Relaxed structures from a DFT study of an ordered monolayer of the phosphonic acid C12H24F3O3P (R-PO(OH)2 → RPO3H* + ½ H2, R = 12,12,12-trifluorododecyl) on bare Au(111)

They can include metastable forms, forms that only their symmetry keeps from distorting, and reference structures, such as a clean host or a free molecule. Many lattices were held, and may come from another functional. Learned potentials proposed many of the starting structures, and made any amorphous part.

A slab (12 Au, 12 C, 3 F, 23 H, 3 O and 1 P atoms), relaxed in rev-vdW-DF2 with the first 6 atoms held:
54
Lattice="0 5.0219 0 -4.3491 -2.5109 0 0 0 42" pbc="T T F"
Au -1.45 -0.837 1
Au -2.899 1.674 1
Au 0 1.674 1
Au -2.899 -1.674 3.367
Au -1.45 0.837 3.367
Au 0 3.348 3.367
Au -2.909 0.011 5.749
Au -4.342 -2.504 5.756
Au -1.458 2.497 5.765
Au -1.465 -0.826 8.1
Au -0.019 1.664 8.105
Au -2.905 1.68 8.156
O -4.094 -0.783 10.296
O -3.083 1.618 10.489
H -1.936 3.004 10.846
O -1.222 3.705 10.934
P -4.076 0.574 10.997
H -2.697 -0.173 12.743
C -3.722 0.237 12.74
H -0.49 0.898 12.688
H -3.696 1.196 13.288
C -0.359 1.759 13.369
H -1.356 2.234 13.457
H -3.261 -1.736 14.639
C -4.248 -1.242 14.743
H -1.076 -0.547 14.715
H -4.08 -0.377 15.414
C -0.88 0.3 15.4
H -1.858 0.804 15.537
H -3.762 1.772 16.604
H -1.566 2.965 16.708
C -0.392 4.783 16.744
H -0.199 0.606 17.433
C -1.367 3.807 17.399
H -2.343 -0.712 17.549
H -4.24 0.25 18.587
H -2.033 1.435 18.728
C -0.868 3.262 18.736
C -1.838 2.29 19.404
H -0.668 4.107 19.424
H -2.816 2.791 19.545
H -0.366 1.261 20.617
C -1.333 1.783 20.753
H -2.478 -0.058 20.859
H -1.12 2.647 21.408
C -2.321 0.856 21.461
H -3.301 1.359 21.531
H -0.899 -0.091 22.828
C -1.837 0.484 22.864
F -3.105 -1.534 22.996
H -1.643 1.387 23.461
C -2.821 -0.342 23.637
F -4.028 0.298 23.802
F -2.375 -0.67 24.878

A slab (12 Au, 12 C, 3 F, 23 H, 3 O and 1 P atoms), relaxed in rev-vdW-DF2 with the first 6 atoms held:
54
Lattice="0 5.0219 0 -4.3491 -2.5109 0 0 0 42" pbc="T T F"
Au -1.45 -0.837 1
Au -2.899 1.674 1
Au 0 1.674 1
Au -2.899 -1.674 3.367
Au -1.45 0.837 3.367
Au 0 3.348 3.367
Au -0.003 5.012 5.749
Au -2.882 0.003 5.767
Au -1.457 2.517 5.757
Au -4.348 -0.85 8.103
Au -2.879 1.667 8.106
Au -1.449 4.181 8.158
O -3.071 1.881 10.296
O -1.305 4.064 10.497
H -3.074 -0.659 10.843
O -4.039 -0.391 10.927
P -4.252 1.213 10.998
H -1.967 1.615 12.683
C -4.128 1.672 12.744
H -4.276 -2.256 12.761
H -0.623 3.725 13.291
H -2.698 0.191 13.435
C -2.778 1.293 13.363
H -0.415 1.807 14.71
C -2.576 1.917 14.744
H -2.637 3.02 14.655
C -1.245 1.537 15.392
H -3.408 1.625 15.414
H -1.191 0.436 15.506
H -1.073 3.303 16.63
H -3.209 -0.419 16.719
C -1.021 2.202 16.749
C -4.04 -0.682 17.402
H -1.852 1.936 17.431
H -3.988 -1.782 17.527
H -3.872 1.094 18.628
H -1.658 -0.111 18.756
C -3.822 -0.006 18.754
C -2.5 -0.379 19.423
H -0.31 2.244 19.432
H -2.45 3.543 19.545
H -2.343 1.387 20.67
C -2.315 0.286 20.786
H -0.149 0.206 20.891
H -3.171 0.029 21.435
C -1.019 -0.121 21.488
H -0.968 3.799 21.542
C -0.935 0.463 22.9
H -0.914 1.563 22.879
F -2.901 2.891 23.014
H -1.809 0.165 23.498
C -4.07 2.533 23.661
F -4.014 1.168 23.821
F -4.003 -1.945 24.905

A slab (12 Au, 12 C, 3 F, 23 H, 3 O and 1 P atoms), relaxed in rev-vdW-DF2 with the first 6 atoms held:
54
Lattice="0 5.0219 0 -4.3491 -2.5109 0 0 0 42" pbc="T T F"
Au -1.45 -0.837 1
Au -2.899 1.674 1
Au 0 1.674 1
Au -2.899 -1.674 3.367
Au -1.45 0.837 3.367
Au 0 3.348 3.367
Au -0.017 -0.001 5.748
Au -2.906 -0.019 5.755
Au -1.442 2.518 5.765
Au -2.909 1.656 8.089
Au -0.018 1.66 8.126
Au -1.476 4.154 8.138
O -4.288 -1.035 10.404
O -1.508 -0.613 10.376
H -3.623 0.67 10.782
O -3.371 1.637 10.873
P -0.308 0.108 10.982
C -0.619 0.366 12.748
H -1.586 0.901 12.786
H -3.658 -0.43 12.863
H -0.768 4.401 13.222
C -3.883 -1.331 13.46
H -2.941 3.111 13.498
H -0.935 2.116 14.809
C -4.302 -0.906 14.868
H -3.124 0.905 14.882
C -3.299 0.031 15.54
H -0.116 0.712 15.503
H -2.318 -0.476 15.632
H -0.391 3.527 16.818
C -3.753 0.521 16.915
H -2.595 2.349 16.901
H -3.918 -0.347 17.582
C -2.769 1.487 17.573
H -1.785 0.989 17.684
H -4.223 2.49 18.824
H -2.08 -1.198 18.94
C -3.238 1.993 18.936
H -3.415 1.129 19.606
C -2.26 2.957 19.605
H -1.278 2.458 19.721
H -3.713 -1.055 20.856
C -2.743 -1.578 20.97
H -1.592 0.259 21.073
H -2.945 2.572 21.618
C -1.746 -0.657 21.672
H -0.766 3.859 21.73
C -2.213 -0.289 23.082
H -3.156 0.278 23.059
F -0.965 1.741 23.21
H -2.394 -1.195 23.68
C -1.228 0.541 23.846
F -0.012 4.935 23.991
F -1.661 0.854 25.095

A slab (28 Au, 24 C, 6 F, 46 H, 6 O and 2 P atoms), relaxed in rev-vdW-DF2 with the first 14 atoms held:
112
Lattice="-2.8994 10.0437 0 -4.3491 -2.5109 0 0 0 42" pbc="T T F"
Au -4.349 -0.837 1
Au -1.45 -0.837 1
Au -2.899 1.674 1
Au -4.349 4.185 1
Au -1.45 4.185 1
Au -5.799 6.696 1
Au -2.899 6.696 1
Au -2.899 -1.674 3.367
Au -4.349 0.837 3.367
Au -1.45 0.837 3.367
Au -5.799 3.348 3.367
Au -2.899 3.348 3.367
Au -4.349 5.859 3.367
Au -2.899 8.37 3.367
Au -4.347 -2.483 5.71
Au -2.905 0.04 5.715
Au -4.336 7.546 5.731
Au -4.344 2.556 5.806
Au -1.465 2.564 5.767
Au -5.783 5.034 5.78
Au -2.879 5.054 5.822
Au -4.313 -0.811 8.087
Au -1.431 -0.772 8.095
Au -2.838 1.744 8.114
Au -5.82 6.807 8.115
Au -4.376 4.292 8.193
Au -1.437 4.263 8.184
Au -2.924 6.813 8.175
O -2.991 0.845 10.164
O -1.176 3.949 10.353
O -4.209 4.55 10.51
O -3.442 7.038 10.545
H -6.573 5.696 10.853
O -5.89 6.44 10.872
P -4.191 1.186 11.076
P -4.367 5.956 11.107
H -3.898 3.297 11.434
H -0.556 1.539 11.615
H -2.36 -0.908 12.022
O -3.835 2.441 11.986
C -4.396 -0.197 12.218
H -1.978 5.889 12.69
C -3.1 -0.751 12.828
C -4.14 5.863 12.897
H -0.762 2.633 12.996
H -2.641 4.303 13.064
H -3.328 -1.754 13.233
H -4.93 5.21 13.311
C -2.743 5.376 13.299
H -4.325 6.882 13.278
H -2.215 1.097 13.549
H -3.415 9.267 13.78
C -2.488 0.103 13.941
H -4.67 2.891 14.509
C -1.268 -0.574 14.569
H -3.247 0.289 14.726
C -2.459 5.613 14.782
H -2.495 6.7 14.991
H -4.469 8.478 14.961
H -5.463 1.442 15.129
C -5.451 2.548 15.215
H -4.626 -1.309 15.325
H -3.261 5.157 15.397
H -5.931 6.78 15.574
C -0.617 0.219 15.704
H -2.932 2.746 16.331
C -6.691 7.012 16.348
H -1.375 0.442 16.478
C -5.066 2.946 16.637
H -5.07 4.052 16.716
H -2.696 8.542 16.722
H -3.699 1.313 17.028
H -2.753 -1.295 17.129
C -3.697 2.421 17.065
H -1.488 5.099 17.348
H -4.114 6.762 17.399
C -6.03 7.774 17.497
H -1.158 2.697 18.2
C -4.887 6.999 18.157
H -3.894 -2.027 18.261
C -3.302 2.885 18.464
H -3.312 3.992 18.497
H -5.268 6.02 18.511
H -1.93 1.272 18.911
C -1.935 2.381 18.924
H -3.843 8.713 18.977
H -4.072 2.559 19.187
H -2.339 6.71 19.282
C -4.246 7.743 19.33
C -3.136 6.94 20.013
H -5.025 7.994 20.074
H -3.758 0.222 20.164
C -1.568 2.87 20.324
H -1.564 3.976 20.342
H -3.54 5.971 20.354
H -4.551 -1.268 20.708
C -4.567 -0.169 20.807
H -6.409 6.12 20.891
H -2.357 2.56 21.035
F -4.817 3.977 21.148
C -2.542 7.691 21.208
H -3.326 7.956 21.934
C -5.858 4.385 21.96
F -1.92 0.048 22.076
C -4.3 0.209 22.265
H -4.245 1.303 22.391
F -2.023 5.752 22.511
C -3.02 -0.37 22.799
F -5.897 8.301 22.75
H -0.762 2.354 22.917
F -5.295 5.101 22.976
F -2.784 -0.016 24.095

A slab (28 Au, 24 C, 6 F, 46 H, 6 O and 2 P atoms), relaxed in rev-vdW-DF2 with the first 14 atoms held:
112
Lattice="-2.8994 10.0437 0 -4.3491 -2.5109 0 0 0 42" pbc="T T F"
Au -4.349 -0.837 1
Au -1.45 -0.837 1
Au -2.899 1.674 1
Au -4.349 4.185 1
Au -1.45 4.185 1
Au -5.799 6.696 1
Au -2.899 6.696 1
Au -2.899 -1.674 3.367
Au -4.349 0.837 3.367
Au -1.45 0.837 3.367
Au -5.799 3.348 3.367
Au -2.899 3.348 3.367
Au -4.349 5.859 3.367
Au -2.899 8.37 3.367
Au -4.348 2.55 5.726
Au -5.811 5.089 5.742
Au -2.899 5.078 5.716
Au -4.335 -2.462 5.797
Au -2.913 0.049 5.767
Au -1.453 2.525 5.771
Au -4.364 7.579 5.79
Au -4.331 4.272 8.061
Au -1.453 4.29 8.1
Au -2.928 6.794 8.075
Au -4.384 -0.706 8.181
Au -1.489 -0.705 8.153
Au -2.923 1.815 8.186
Au -5.83 6.825 8.205
O -2.549 6.568 10.207
O -5.798 6.426 10.43
O -4.321 -0.676 10.503
O -3.598 1.826 10.635
H -4.286 3.34 10.846
O -4.413 4.341 10.808
H -1.229 0.694 10.886
P -5.89 4.981 10.905
O -1.901 -0.053 10.98
P -3.437 0.397 11.156
H -2.491 5.348 12.426
C -6.386 4.942 12.641
H -3.054 7.887 12.646
H -4.295 -1.783 12.86
C -3.804 0.325 12.933
H -4.826 0.737 13.038
H -5.731 5.607 13.228
C -2.055 6.019 13.188
H -5.365 3.168 13.362
H -2.695 -1.452 13.519
C -3.742 -1.094 13.521
H -3.12 1.018 13.458
H -3.193 3.766 14.2
H -3.902 6.217 14.284
C -2.862 5.884 14.477
H -3.603 9.356 14.721
C -4.33 -1.175 14.933
H -0.988 1.8 14.93
C -2.876 4.454 15.011
H -1.844 4.154 15.28
H -2.468 6.567 15.253
C -3.006 9.943 15.447
H -6.355 6.955 15.471
H -3.72 -0.575 15.637
H -4.827 4.535 15.936
H -4.014 2.126 15.992
C -3.789 4.269 16.219
H -4.488 7.863 16.538
C -0.756 -0.205 16.828
H -1.733 0.319 16.81
C -3.765 2.853 16.791
H -3.501 4.986 17.012
H -2.733 2.608 17.113
H -2.898 7.867 17.31
C -3.872 8.396 17.289
H -0.136 0.332 17.573
H -5.756 2.874 17.636
H -4.877 0.509 17.839
C -4.72 2.669 17.968
H -5.412 6.327 18.374
H -2.601 -1.214 18.646
C -4.653 1.28 18.602
H -4.496 3.43 18.74
C -4.535 8.288 18.661
H -3.616 1.082 18.938
H -3.807 6.3 19.119
C -4.772 6.846 19.115
H -2.299 3.799 19.448
H -3.911 8.809 19.413
H -1.365 1.474 19.761
C -1.256 3.639 19.787
H -6.362 4.809 20.307
H -5.404 1.931 20.521
C -1.141 2.282 20.482
C -5.406 6.75 20.502
H -6.368 7.297 20.511
H -4.451 -0.381 20.818
H -4.685 4.748 20.882
C -5.631 5.31 20.967
H -4.76 7.268 21.233
H -3.14 2.252 21.369
F -2.119 -0.216 21.633
C -2.085 2.179 21.682
F -2.777 5.608 22.211
C -1.936 0.89 22.443
H -1.903 2.996 22.399
C -6.12 5.26 22.417
H -2.756 8.255 22.524
F -5.06 3.178 22.949
F -0.691 0.747 22.995
C -1.902 6.373 22.956
H -5.419 5.792 23.082
F -2.841 0.778 23.456
F -2.365 6.349 24.237

A slab (28 Au, 24 C, 6 F, 46 H, 6 O and 2 P atoms), relaxed in rev-vdW-DF2 with the first 14 atoms held:
112
Lattice="-2.8994 10.0437 0 -4.3491 -2.5109 0 0 0 42" pbc="T T F"
Au -4.349 -0.837 1
Au -1.45 -0.837 1
Au -2.899 1.674 1
Au -4.349 4.185 1
Au -1.45 4.185 1
Au -5.799 6.696 1
Au -2.899 6.696 1
Au -2.899 -1.674 3.367
Au -4.349 0.837 3.367
Au -1.45 0.837 3.367
Au -5.799 3.348 3.367
Au -2.899 3.348 3.367
Au -4.349 5.859 3.367
Au -2.899 8.37 3.367
Au -4.337 2.538 5.744
Au -2.896 5.055 5.733
Au -4.327 -2.479 5.763
Au -2.909 0.041 5.769
Au -1.449 2.526 5.753
Au -5.813 5.066 5.778
Au -4.348 7.555 5.759
Au -1.443 -0.768 8.111
Au -4.325 -0.747 8.117
Au -4.324 4.221 8.104
Au -1.441 4.276 8.113
Au -2.893 6.752 8.131
Au -2.89 1.76 8.181
Au -5.811 6.762 8.175
O -4.53 -0.968 10.293
O -2.992 6.335 10.418
O -5.536 6.917 10.437
O -2.716 2.065 10.585
H -5.71 4.287 10.775
O -4.726 4.51 10.808
O -5.333 1.382 10.935
H -4.354 1.627 10.897
P -1.276 2.309 11.036
P -4.394 6.081 10.997
H -3.284 -0.832 12.579
H -2.377 5.234 12.695
H -1.318 0.774 12.822
C -1.077 1.85 12.777
C -4.24 6.344 12.78
H -3.924 7.399 12.887
C -4.006 -0.408 13.301
H -3.816 0.68 13.338
H -5.235 6.252 13.251
H -1.836 2.388 13.374
C -3.202 5.4 13.41
H -3.664 4.409 13.576
H -5.087 2.402 14.458
H -2.217 6.959 14.528
H -4.52 8.941 14.488
H -3.95 -2.116 14.622
C -3.773 -1.024 14.682
C -2.617 5.941 14.713
C -2.37 -0.774 15.234
C -1.49 5.064 15.258
H -4.525 -0.634 15.398
H -2.211 0.313 15.362
H -1.884 4.056 15.499
H -3.41 6.059 15.478
H -3.237 2.196 16.172
H -4.798 4.165 16.25
H -5.159 7.467 16.422
H -2.844 8.514 16.37
C -5.154 3.143 16.489
C -5.001 8.555 16.559
C -3.978 2.307 16.989
C -3.602 8.797 17.126
H -4.324 1.281 17.224
H -2.856 -1.171 17.307
H -0.562 -0.164 17.304
H -5.894 3.263 17.305
H -1.344 2.02 17.907
H -2.964 3.938 17.986
C -3.295 2.905 18.216
H -3.441 6.943 18.23
H -5.524 5.553 18.333
C -3.343 8.031 18.422
C -2.101 2.092 18.713
H -2.421 1.051 18.92
H -4.037 3.003 19.034
C -6.328 5.804 19.052
H -6.234 6.889 19.244
H -4.134 8.277 19.155
H -3.836 -0.678 19.731
H -1.144 3.727 19.761
C -1.466 2.687 19.968
H -6.18 3.952 20.17
C -6.113 5.042 20.36
H -3.939 5.048 20.413
C -4.632 -0.634 20.497
H -0.601 0.837 20.684
H -2.235 2.767 20.759
C -4.785 5.363 21.049
H -2.59 7.791 21.054
H -4.696 6.453 21.18
F -1.919 -1.04 21.506
H -3.67 0.979 21.614
C -4.072 -0.034 21.789
H -4.748 3.584 22.318
C -2.962 -0.852 22.394
C -4.702 4.68 22.416
F -2.311 4.618 22.524
H -4.859 0.054 22.557
F -6.275 7.942 22.764
H -5.553 4.98 23.047
C -3.461 4.998 23.195
F -2.426 -0.259 23.498
F -3.327 6.336 23.455
F -3.426 4.353 24.397

A slab (28 Au, 24 C, 6 F, 46 H, 6 O and 2 P atoms), relaxed in rev-vdW-DF2 with the first 14 atoms held:
112
Lattice="-2.8994 10.0437 0 -4.3491 -2.5109 0 0 0 42" pbc="T T F"
Au -4.349 -0.837 1
Au -1.45 -0.837 1
Au -2.899 1.674 1
Au -4.349 4.185 1
Au -1.45 4.185 1
Au -5.799 6.696 1
Au -2.899 6.696 1
Au -2.899 -1.674 3.367
Au -4.349 0.837 3.367
Au -1.45 0.837 3.367
Au -5.799 3.348 3.367
Au -2.899 3.348 3.367
Au -4.349 5.859 3.367
Au -2.899 8.37 3.367
Au -2.901 5.05 5.723
Au -5.802 5.061 5.727
Au -4.35 -2.485 5.807
Au -2.896 0.044 5.803
Au -4.334 2.534 5.756
Au -1.444 2.539 5.756
Au -4.367 7.579 5.754
Au -4.388 -0.726 8.112
Au -4.339 4.263 8.141
Au -1.476 4.327 8.146
Au -5.801 6.736 8.125
Au -2.888 6.742 8.105
Au -1.45 -0.793 8.19
Au -2.934 1.793 8.182
O -5.54 6.359 10.23
O -4.51 -0.8 10.346
O -2.732 2.083 10.535
H -2.831 -0.841 10.633
O -4.799 8.817 10.608
O -5.455 1.484 10.948
H -4.485 1.742 10.941
H -2.588 7.234 10.893
P -1.332 2.397 11.081
P -4.954 7.319 11.314
H -3.239 5.695 11.519
C -3.261 6.792 11.654
O -5.789 7.455 12.541
H -5.043 4.48 12.599
H -1.209 0.834 12.803
C -1.222 1.939 12.817
H -3.442 -0.178 12.851
C -2.801 7.189 13.061
H -2.799 8.288 13.144
H -2.147 2.265 13.323
H -5.747 3.051 13.367
C -5.751 4.159 13.389
C -4.309 -0.046 13.518
H -4.415 1.037 13.718
H -3.525 6.805 13.801
H -3.161 4.323 14.332
H -4.043 -1.891 14.577
H -1.882 -0.633 14.627
C -5.258 4.658 14.746
H -5.222 5.763 14.722
C -4.02 -0.813 14.811
C -3.892 4.099 15.135
H -3.951 2.993 15.195
C -2.654 -0.478 15.405
H -5.995 4.391 15.528
H -4.816 -0.623 15.554
H -2.61 0.597 15.679
H -1.307 4.096 16.055
H -5.216 7.644 16.328
H -3.222 5.737 16.378
C -3.358 4.642 16.46
H -3.056 8.93 16.5
C -2.309 -1.333 16.625
C -2.045 3.982 16.874
H -2.214 2.89 16.976
H -4.114 4.49 17.255
C -3.858 9.051 17.253
H -3.104 -1.227 17.388
H -0.945 0.083 17.528
H -3.821 1.199 17.746
H -5.528 3.07 18.053
C -1.437 4.511 18.171
H -3.488 7.141 18.199
H -5.74 5.981 18.483
C -3.538 8.208 18.488
C -4.549 1.202 18.581
H -4.848 0.145 18.726
H -2.187 4.466 18.985
C -6.587 6.089 19.188
H -4.373 8.28 19.209
H -2.021 0.577 19.515
H -6.623 7.165 19.454
H -3.415 2.694 19.681
C -3.863 1.699 19.854
H -1.973 6.703 20.196
C -2.786 0.707 20.3
C -6.322 5.269 20.45
H -4.165 5.47 20.433
H -3.237 -0.28 20.493
H -4.608 1.813 20.658
C -5.003 5.624 21.136
H -2.805 7.927 21.161
F -1.352 2.273 21.391
H -5 6.696 21.403
C -2.061 1.107 21.556
F -1.147 0.154 21.933
H -4.786 3.708 22.16
F -2.399 4.823 22.262
C -4.78 4.783 22.395
F -2.897 1.303 22.613
H -5.58 4.956 23.131
C -3.479 5.064 23.085
F -3.373 6.375 23.488
F -3.299 4.297 24.195

A slab (16 Au, 12 C, 3 F, 23 H, 3 O and 1 P atoms), relaxed in rev-vdW-DF2 with the first 8 atoms held:
58
Lattice="-2.8994 5.0219 0 -4.3491 -2.5109 0 0 0 42" pbc="T T F"
Au -4.349 -0.837 1
Au -1.45 -0.837 1
Au -5.799 1.674 1
Au -2.899 1.674 1
Au -2.899 -1.674 3.367
Au -4.349 0.837 3.367
Au -1.45 0.837 3.367
Au -2.899 3.348 3.367
Au -2.894 0.001 5.74
Au -2.896 5.004 5.736
Au -4.349 2.482 5.779
Au -1.457 2.511 5.758
Au -4.339 -0.857 8.095
Au -2.898 1.621 8.134
Au -5.81 1.682 8.15
Au -4.344 4.174 8.116
O -2.4 1.666 10.326
O -6.005 1.669 10.467
H -4.704 2.775 10.961
P -2.486 3.016 11.043
O -4.017 3.494 11.111
H -4.167 0.287 12.079
H -4.805 -1.323 12.414
C -1.899 2.775 12.734
C -4.811 -0.279 12.778
H -6.312 1.248 13.233
H -2.6 2.1 13.257
H -2.151 -0.242 13.572
H -5.688 3.213 14.055
C -4.23 -0.194 14.191
C -2.805 -0.732 14.318
H -4.246 0.865 14.519
H -4.892 -0.731 14.899
H -3.047 4.422 15.163
C -2.236 -0.541 15.725
H -3.698 2.86 15.673
C -3.716 3.944 15.904
H -2.249 0.539 15.975
H -2.907 -1.024 16.462
H -5.414 1.561 16.772
H -1.742 2.539 17.335
C -3.164 4.177 17.309
H -0.272 0.242 17.525
C -6.1 1.121 17.522
H -3.847 3.725 18.053
H -3.451 1.294 18.487
C -5.574 1.404 18.928
H -4.168 -0.242 19.007
H -5.576 2.495 19.105
C -4.175 0.846 19.192
H -6.278 0.982 19.67
F -1.417 0.785 20.121
C -3.735 1.127 20.632
H -3.631 2.21 20.807
F -2.506 -0.887 21.034
C -2.428 0.483 21.005
H -4.484 0.752 21.349
F -1.99 0.877 22.239

A slab (16 Au, 12 C, 3 F, 23 H, 3 O and 1 P atoms), relaxed in rev-vdW-DF2 with the first 8 atoms held:
58
Lattice="-2.8994 5.0219 0 -4.3491 -2.5109 0 0 0 42" pbc="T T F"
Au -4.349 -0.837 1
Au -1.45 -0.837 1
Au -5.799 1.674 1
Au -2.899 1.674 1
Au -2.899 -1.674 3.367
Au -4.349 0.837 3.367
Au -1.45 0.837 3.367
Au -2.899 3.348 3.367
Au -4.346 2.511 5.738
Au -1.447 2.493 5.739
Au -2.902 -0.028 5.78
Au -0.009 0.001 5.757
Au -5.792 1.654 8.098
Au -2.9 1.664 8.12
Au -4.355 4.134 8.127
Au -4.367 -0.828 8.153
O -3.848 4.162 10.313
O -4.546 -0.858 10.477
H -3.243 0.249 10.972
P -1.025 0.484 11.044
O -2.555 0.966 11.125
H -5.601 2.744 12.06
H -6.244 1.133 12.38
C -0.43 0.214 12.727
C -6.243 2.173 12.756
H -4.834 -1.321 13.242
H -1.132 -0.465 13.243
H -3.579 2.212 13.545
H -4.207 0.636 14.013
C -5.658 2.242 14.167
C -4.229 1.71 14.286
H -5.677 3.297 14.508
H -6.315 1.694 14.871
H -1.572 1.845 15.13
H -2.215 0.276 15.628
C -3.661 1.89 15.694
C -2.238 1.358 15.867
H -3.678 2.968 15.955
H -4.328 1.396 16.427
H -3.939 -1.047 16.724
H -0.272 -0.061 17.303
C -1.685 1.584 17.273
C -4.622 -1.478 17.481
H -1.69 2.669 17.494
H -2.369 1.13 18.016
H -4.867 3.676 18.416
C -4.083 -1.188 18.88
H -4.064 -0.095 19.046
H -5.607 2.163 18.97
C -5.59 3.254 19.137
H -4.786 -1.591 19.634
F -2.824 3.156 20.032
C -5.128 3.55 20.567
H -2.103 -0.388 20.723
C -3.828 2.89 20.935
F -3.929 1.522 20.991
H -5.876 3.2 21.298
F -3.366 3.299 22.155

A slab (16 Au, 12 C, 3 F, 23 H, 3 O and 1 P atoms), relaxed in rev-vdW-DF2 with the first 8 atoms held:
58
Lattice="-2.8994 5.0219 0 -4.3491 -2.5109 0 0 0 42" pbc="T T F"
Au -4.349 -0.837 1
Au -1.45 -0.837 1
Au -5.799 1.674 1
Au -2.899 1.674 1
Au -2.899 -1.674 3.367
Au -4.349 0.837 3.367
Au -1.45 0.837 3.367
Au -2.899 3.348 3.367
Au -2.908 0.006 5.728
Au -7.241 2.511 5.75
Au -4.359 2.5 5.756
Au -1.469 2.528 5.775
Au -4.352 -0.832 8.098
Au -1.459 -0.82 8.097
Au -2.905 1.682 8.103
Au -5.838 1.72 8.186
O -2.963 1.307 10.376
O -5.494 1.96 10.491
H -1.367 1.83 10.732
O -4.728 -0.477 10.764
P -4.358 1.081 10.994
H -2.249 0.157 12.505
C -4.097 1.264 12.778
H -3.781 2.313 12.924
C -3.02 0.286 13.285
H -5.06 1.138 13.304
H -3.47 -0.713 13.429
H -3.396 4.721 14.125
H -1.925 1.771 14.41
C -2.329 0.751 14.567
C -1.188 -0.179 14.984
H -4.492 3.833 15.195
H -3.064 0.839 15.392
H -5.826 1.752 15.758
H -4.344 -1.183 15.976
C -0.403 0.322 16.195
C -6.512 1.903 16.615
H -2.576 3.413 16.853
H -1.094 0.458 17.051
H -3.91 1.291 17.482
H -5.273 3.407 17.56
C -5.726 2.429 17.816
C -4.632 1.477 18.302
H -5.081 0.49 18.536
H -6.426 2.629 18.648
H -2.058 0.877 19.22
H -3.435 2.985 19.295
C -3.886 2.001 19.529
C -2.799 1.044 20.023
H -3.244 0.059 20.249
H -4.609 2.191 20.346
F -4.431 -2.188 20.893
H -1.577 2.536 21.053
C -2.089 1.582 21.268
C -1.056 0.636 21.823
H -2.811 1.777 22.079
F -1.593 -0.557 22.222
F -4.752 -1.348 22.899
